Calculated properties

a-InGaZnO (In:Ga:Zn = 5:1:6), Ga atom (with a share of the trapped electrons; neighbours O at 1.92, 1.93 and 1.94 Å; nearest metal Zn at 2.46 Å; 1.74 Å from the defect) at an O vacancy (charge 0; the missing O was bonded to 1 In, 1 Ga and 1 Zn; nearest metals Zn at 1.5 Å, Ga at 1.7 Å, In at 2.7 Å, Zn at 3.2 Å and Zn at 3.4 Å) / DFT-r2SCAN (remark: a learned potential made the glass; it may ionize in a larger cell) / gain of s electrons in the atom's sphere (relative to the same atom without the defect): 0.12
AlMe2Cl adsorbed on chlorinated rutile TiO2(110), with 2.6 terminal Cl and 2.6 bridging Cl per nm², adsorbed as the whole molecule, 0.87 per square nanometre / r²SCAN+rVV10 (remark: at best metastable, as a reacted form is lower in r2SCAN+rVV10) / deformation energy of the surface: 0.83 eV / deformation energy of the adsorbate: 0.99 eV / interaction energy of the deformed adsorbate and surface: -3.52 eV / nonlocal dispersion term of the adsorption energy: -0.50 eV
hydroxylated monoclinic ZrO2(-111), with 4.5 bridging OH per nm², tetrakis(dimethylamido)hafnium adsorbed on a full inhibitor layer of (dimethylamino)trimethylsilane (bound by SiMe3(NMe2) + H* → SiC3H9* + C2H7N; 3.0 per nm²), less one molecule per cell,, 1.33 nm² cell, gas at 10 Pa / transition-state theory on optB88-vdW//r²SCAN+rVV10 (remark: not checked against measurements; with estimated vibrations) / log10 of the equilibrium fractional coverage by the intact molecule, ignoring reactions (250 °C): -10.4
Mg-Zr co-doped wurtzite AlN with 16.7% Mg and 16.7% Zr on the cation sites, (0001) film, εxx = εyy = -3%, single SQS cell (Al₃₂Mg₈Zr₈N₄₈) / r²SCAN+rVV10 / effective coordination number of Al: 3.9 / mean bond length of Al: 1.881 Å / effective coordination number of Mg: 3.9 / mean bond length of Mg: 2.033 Å / effective coordination number of Zr: 3.9 / mean bond length of Zr: 2.042 Å
gas-phase reaction ZnMe(OMe) → Zn(OMe) + Me / a collision-limit estimate on r²SCAN-D4//PBE0-D3(BJ) (remark: not checked against measurements) / log10 of an upper bound on the high-pressure rate constant in s⁻¹ (200 °C): -14.7 / log10 of an upper bound on the high-pressure rate constant in s⁻¹ (300 °C): -9.0 / log10 of an upper bound on the high-pressure rate constant in s⁻¹ (400 °C): -5.0
atomic Ti adsorbed on N/Ti-terminated TiN(100) / rev-vdW-DF2 / shortest bond from adsorbate Ti to surface N: 2.02 Å / shortest bond from adsorbate Ti to surface Ti: 2.44 Å
reaction 5/4 Mo3Si(s) + SiH4(g) → 3/4 Mo5Si3(s) + 2 H2(g) / RPBE//rev-vdW-DF2 (remark: not checked against measurements) / electronic reaction energy: -0.76 eV / reaction free energy with each gas at 1 bar (200 °C): -1.28 eV / reaction free energy with each gas at 1 bar (300 °C): -1.38 eV / reaction free energy with each gas at 1 bar (400 °C): -1.49 eV
amorphous In-Ga-Zn oxide (In:Ga:Zn = 5:1:3), O atom (neighbours Zn at 2.05 Å (which has 4 O), In at 2.15 Å (6 O), In at 2.21 Å (5 O), In at 2.27 Å (6 O); 2.4 Å from the defect) at an O vacancy (charge +2; the missing O was bonded to 4 In; nearest metals In at 2.2 Å, In at 2.4 Å, In at 2.4 Å, In at 2.4 Å and Zn at 3.6 Å) / LAK with a full core hole on r²SCAN geometries (remark: such values missed their lab check; a learned potential made the glass) / shift of the onset of the O K-edge absorption (relative to the same atom without the defect): 0.13 eV / shift of the centroid of the O K-edge absorption (relative to the same atom without the defect): -0.36 eV